First-principles data

- α-lead monoxide (space group P4/nmm, tetragonal): r²SCAN+rVV10 computed band gap Eg 1.5 eV; vs experimental value: band gap = 1.92 eV (α-PbO litharge, tetragonal)